Formula & Symmetry & System & Method & Remark & Result \\
\hline
Ga6PSb5 & Pm, monoclinic & neutral missing Sb atom (VSb) (site 1 of 5), 24 atoms/cell & GGA-PBEsol & - & DOS within ~0.4 eV of EF 0.320 states/eV per atom \\
Sc2CrReCSi2 & P1, triclinic & - & GGA-PBEsol & - & average volume per atom 15 Å³/atom \\
Zn2STe & R3m, rhombohedral & - & Stillinger-Weber (force field) & - & average volume per atom 24 Å³/atom \\
InSnBi & I4mm, tetragonal & - & r²SCAN+SOC & - & DOS within ~0.2 eV of EF 0.493 states/eV per atom; average band velocity magnitude at EF 9.928 10⁵ m/s \\
Ta2Mo2Se5Te3 & P1, triclinic & neutral missing Mo atom (VMo) (site 1 of 2), 24 atoms/cell & rev-vdW-DF2 & - & DOS within ~0.4 eV of EF 0.602 states/eV per atom \\
Ra2ScSbO6 & Fm-3m & Se substituting for O, 16.7% Se & HSE & - & average of the 2 shortest interatomic distances from the doping site 2.542 angstrom; change in cell volume per atom 17.39 % \\
In2B2PAs3 & Cm, monoclinic & neutral missing As atom (VAs) (next to 2 B), 32-atom simulation cell, with respect to the elemental phases & vdW-DF3-opt1 & doubtful: it includes the strain energy of another functional's geometry & ΔEf 0.8 eV \\
AgAl(001) & P2_1/m, monoclinic & d_slab = 13.3 Å & HSEsol & doubtful: it includes the strain energy of another functional's geometry & surface energy per unit area 1.1 J/m^2 \\
BaGaAl(11-20) & P-6m2, hexagonal & d_slab = 13.3 Å & vdW-DF-C09 & - & DOS within ~0.2 eV of EF 0.731 states/eV per atom \\
ZrTaW2C4 & P21/m & (100) surface, 11.9 Å film & r²SCAN & - & vacuum work function 4.8 eV \\
Zn8SeTe7 & P3m1, trigonal & Li atom occupying a Zn lattice site (LiZn) (site 5 of 8), site fraction 1/24 & GGA-PBEsol & - & computed maximum gap around the Fermi energy 0.755 eV; computed E_LUMO − E_HOMO 0.000 eV \\
CaAuBi2 & P4/nmm & - & r²SCAN & - & cell length a 4.697 angstrom; unit-cell edge length c 9.746 angstrom; mass per unit volume 10.12 g/cm3; mean NN distance 3.119 angstrom; minimum atomic pair distance r_min 2.956 angstrom \\
ThSi2-type YSi2 & I4_1/amd, tetragonal & - & rev-vdW-DF2 & doubtful: it includes the strain energy of another functional's geometry & E_form -0.5 eV per atom \\
MgZn2HgSTe3 & Amm2, orthorhombic & - & GGA-PBEsol & - & E_form -0.4 eV per atom \\
ZrCu7Al5 & C2, monoclinic & neutral Cu-on-Al antisite (CuAl) (next to 4 Al, 6 Cu and 2 Zr), 26-atom simulation cell, with respect to the elemental phases & PET-OMAD-S (machine-learned potential) & - & ΔEf 0.7 eV \\
SrAg2Te2(001) & C2/c, monoclinic & d_slab = 10.1 Å & HISS & doubtful: it includes the strain energy of another functional's geometry & surface energy per unit area 0.2 J/m^2 \\
Y8CSe3S4 & R-3m, rhombohedral & neutral missing S atom (VS) (site 2 of 2), 32-atom simulation cell, with respect to the elemental phases & MACE-MPA-0 (machine-learned potential) & - & ΔEf 4.2 eV \\
FeCoGa(100) & I4mm, tetragonal & d_slab = 7.1 Å & HSE12s & - & computed band gap 0.0 eV \\
AuAl & P4/nmm & neutral C interstitial, 32-atom cell & r²SCAN & - & largest displacement of a host atom 0.964 angstrom \\
MnSn2O2Cl2 & C2/m, monoclinic & 2D form, thickness of 2 layers & r²SCAN+rVV10 & not the ground state & magnetic moment per atom 0.7 μB/atom \\
Ra2YMoO6 & Fm-3m, cubic & - & GGA-PBEsol & - & E_form -2.8 eV per atom \\
Ti4MoN4 & I4/m & - & r²SCAN+SOC & - & DOS within ~0.2 eV of EF 0.295 states/eV per atom \\
Te2As2S & R-3m & sheet, 2 layers & HSE12s & - & electron affinity 3.9 eV \\
IrNiCu2(110) & P4mm, tetragonal & d_slab = 9.2 Å & HSE & - & DOS within ~0.2 eV of EF 0.669 states/eV per atom \\
D019 Ti3Sn & - & Ag atom occupying a Sn lattice site (AgSn), Ag doping level: 8.33% & r²SCAN+D3(BJ) & doubtful: the average over energy may be far from the value at the Fermi level itself, and can even change the other way & DOS within ~0.4 eV of EF 1.051 states/eV per atom \\
SrY2Al9 & R-3m & neutral Sr vacancy, 48-atom cell & r²SCAN & - & DOS within ~0.4 eV of EF 0.412 states/eV per atom \\
Ti6Al2O(0001) & P-3m1, trigonal & d_slab = 4.6 Å & GGA-PBEsol & - & surface energy per unit area 2.3 J/m^2 \\
BaLaTe2 & R3m, rhombohedral & - & r²SCAN & - & DOS within ~0.4 eV of EF 0.571 states/eV per atom \\
beta-Y2Si2O7 & - & Ti atom occupying a Si lattice site (TiSi), site fraction 1/6 & r²SCAN+rVV10 & - & energy of substitution -0.3 eV \\
HgInPSe & R3m, rhombohedral & Ga atom occupying an In lattice site (GaIn), Ga doping level: 7.69% & HSE & - & cell length a 4.221 angstrom; unit-cell edge length c 21.05 angstrom; average of the 4 shortest interatomic distances from the doping site 2.426 angstrom; change in cell volume per atom -0.976 % \\
In8P5As3 & P3m1, trigonal & neutral native In interstitial (In(i)), 48-atom simulation cell, with respect to the elemental phases & MACE-MPA-0 (machine-learned potential) & - & ΔEf 2.0 eV \\
Fe2Pd8Al(100) & C2/m, monoclinic & d_slab = 6.6 Å & GAM & - & computed band gap 0.0 eV \\